Computed values

Q: What does HSE06 on r2SCAN geometries give for an O atom (bonded to 1 In, 2 Ga and 1 Zn; 2.90 Å from the defect) at an O vacancy holding two H (charge +2; as one H on metal and a hydroxyl; the missing O was bonded to 2 In, 1 Ga and 1 Zn; nearest metals In at 2.0 Å, Zn at 2.1 Å, Ga at 2.3 Å, In at 2.8 Å and Zn at 3.2 Å) in amorphous-phase InGaZnO₄ (remark: such values missed their lab check; a learned potential made the glass)?
A: The quadrupole coupling C_Q of ¹⁷O is -2.73 MHz.